* β-Si3N4(0001) with 6.0 OH and 6.0 NH per nm², reaction aniline → NHPh* + H* (by N-H scission, opening one of the surface's Si-N bonds), 1.50 nm² cell, gas at 10 Pa: transition-state theory on ωB97M-V//r²SCAN+rVV10 (remark: r2SCAN+rVV10 missed its lab check on sticking probabilities; the product can fall back, so it assumes a further step that takes 1 s; the slab has a lower form; with estimated vibrations) log10 of the net rate per site in s⁻¹, ignoring competing reactions (150 °C) -26.2, log10 of the net rate per site in s⁻¹, ignoring competing reactions (250 °C) -23.6, log10 of the net rate per site in s⁻¹, ignoring competing reactions (350 °C) -22.1, log10 of the net rate per site in s⁻¹, ignoring competing reactions (450 °C) -21.0
* 4H-SiC, F_C, 4H polytype, charge +3, on the C site with 4 Si at 1.88 to 1.90 Å, atom: Si with 3 C at 1.82 to 1.83 Å and 1 F at 1.88 Å, 1.9 Å from the defect: PBEsol ΔSCF on r²SCAN geometries (remark: such values missed their lab check; the frozen core may make Si's shifts 10 to 20% too large) core-level Si 2p binding-energy shift (relative to the same site in the perfect crystal) 2.14 eV, core-level Si 2p binding-energy shift (relative to the mean over Si's sites in the perfect crystal) 2.11 eV
* SrTiO3 perovskite containing 1 titanium vacancy and 2 oxygen vacancies per 8 formula units, lowest-energy config. found, stress = 0, SG P1, pseudocubic a ≤ b ≤ c, single domain, 0 K, const. strain: LDA (remark: the same calculation in r2SCAN+rVV10 missed its lab check; the cell is polar, so this may be a frozen ferroelectric's response; omits the quantum motion that keeps real SrTiO3 non-polar) mean static permittivity 95.8, static permittivity along a 92.2, static permittivity along b 79.7, static permittivity along c 115
* layered perovskite Sr3Ti2O7 (Ruddlesden-Popper type) with Ba occupying 1 of the Sr sites in every 2 formula units, stress-free, space group Cmmm, the ideal Ruddlesden-Popper cell's axes a ≤ b: r²SCAN+rVV10 (remark: not checked against measurements) lattice constant a 3.912 Å, lattice constant b 3.912 Å, lattice constant c 20.383 Å, volume per formula unit 155.99 Å³, mean bond angle at the anions that join octahedra 178.9 degrees
* a-HfO2 with a surface OH coverage of 6.7 per nm², reaction O-H* + Hf(MeCp)2Me(OMe) → O-Hf(MeCp)2(OMe)* + CH4 (Hf(MeCp)2Me(OMe) = methoxo(methyl)bis(methylcyclopentadienyl)hafnium) at a full inhibitor layer of butanethiol (bound by BuSH + OH* → C4H9S* + H2O; 3.3 per nm²), less one molecule per cell,, surface cell area 1.19 nm², p = 10 Pa: transition-state theory on ωB97M-V//r²SCAN+rVV10 (remark: not checked against measurements; one patch of a glass that a learned potential made; with estimated vibrations) log10 of the net rate per site in s⁻¹, ignoring competing reactions (150 °C) 0.3, log10 of the net rate per site in s⁻¹, ignoring competing reactions (250 °C) -0.8, log10 of the net rate per site in s⁻¹, ignoring competing reactions (350 °C) -1.5
* bare Cu(111) slab, RuO4 adsorbed on a full inhibitor layer of 3-hexyne (bound by hexyne → C6H9* + ½ H2; 2.7 per nm²), less one molecule per cell,, surface cell area 1.48 nm², p = 10 Pa: transition-state theory on r²SCAN+rVV10 (remark: not checked against measurements; with estimated vibrations) log10 of the equilibrium fractional coverage by the intact molecule, ignoring reactions (250 °C) 0.0
* amorphous In-Ga-Zn oxide (In:Ga:Zn = 5:1:6), O atom (bonded to 1 In and 3 Zn; 3.04 Å from the defect) at an O vacancy (charge +2; the missing O was bonded to 2 In and 2 Zn; nearest metals Zn at 2.0 Å, Zn at 2.4 Å, In at 2.4 Å, In at 2.7 Å and Zn at 3.0 Å): HSE06 on r²SCAN geometries (remark: such values missed their lab check; a learned potential made the glass) quadrupole coupling C_Q of ¹⁷O -2.22 MHz
* single Mo adatom on Mo(110) with a 3:1 Mo:Ni mixed surface layer: r²SCAN+rVV10 (remark: not checked against measurements; the added element's arrangement is assumed) hopping diffusion barrier in the easiest direction 1.051 eV, barrier for exchange with a surface atom 1.087 eV
* B in an interstitial site of the Σ3 (111)[1-10] symmetric tilt boundary of CsCl-type NiAl, segregant areal density 1.76 nm^-2: r2SCAN (remark: not checked against measurements) segregation energy from the same sort of site in bulk NiAl (negative if bound) (most stable site) -1.51 eV
* amorphous oxide with a metal composition of In:Ga:Zn = 2:1:1, O atom (bonded to 3 In and 1 Zn; 3.35 Å from the defect) at an O vacancy (charge 0; the missing O was bonded to 2 In, 1 Ga and 1 Zn; nearest metals Zn at 1.4 Å, In at 2.3 Å, In at 2.4 Å, Ga at 2.4 Å and Zn at 3.5 Å): LAK on r²SCAN geometries (remark: such values missed their lab check; a learned potential made the glass; it may ionize in a larger cell; the sign means little, as η is near 1) quadrupole coupling C_Q of ¹⁷O 2.34 MHz
* wurtzite AlN (space group P63mc), B on Al's site next to Si on Al's site, in its lowest form at each charge: r2SCAN (remark: not checked against measurements) relaxation volume (charge 0) -7.5 Å³, slope of the formation energy with tensile biaxial strain in the (001) plane (charge 0) 129 meV/%, slope of the formation energy with tensile strain under uniaxial stress along [100] (charge 0, minimum over orientations) -7 meV/%, slope of the formation energy with tensile strain under uniaxial stress along [100] (charge 0, maximum over orientations) 124 meV/%
* model SiOCH surface (methylated a-SiO2, 2.8 Si-CH3 and 1.4 OH per nm²) bearing O-MoO2Br* formed from O-H* and MoO2Br2 with release of HBr, H2 adsorbed, surface cell area 1.45 nm², p = 10 Pa: transition-state theory on ωB97M-V//r²SCAN+rVV10 (remark: not checked against measurements; one patch of a glass that a learned potential made; the slab may have a lower form) log10 of the equilibrium fractional coverage by the intact molecule, ignoring reactions (250 °C) -7.3
* interstitial H in amorphous In-Ga oxide (In:Ga = 3:1), mean over sites, Fermi level at the conduction band minimum, against ½H2: r2SCAN (remark: a learned potential made the glass; not checked against measurements) formation energy (charge +1) -1.08 eV
* TiN(111) with θ(O) = 1 at the next N sites and θ(H) = 1/3 on top of the O, H2 adsorbed, surface cell area 0.93 nm², p = 10 Pa: transition-state theory on optB88-vdW//r²SCAN+rVV10 (remark: not checked against measurements) log10 of the equilibrium fractional coverage by the intact molecule, ignoring reactions (250 °C) -7.4
* the gas-phase ion-pair formation e⁻ + PCl2(NEtMe) → PCl(NEtMe)⁺ + Cl⁻ + e⁻: CCSD(T)//ωB97X-D3(BJ) (remark: not checked against measurements) thermochemical threshold energy at 0 K 6.42 eV
* interstitial hydrogen near the interface between amorphous Al2O3 and the underlying amorphous InGaZn4O7, site in a-Al2O3 at 0.8 Å from interface no. 1, bound to 1 O in the +1 state and to 1 Ga in the -1 state: HSE06 (remark: one site in one model; one charge is only metastable; includes a wider rearrangement of the stack; this method missed its lab check; includes rebonding) mass-weighted displacement ΔQ between the charge states (+1/-1) 40.3 amu^½ Å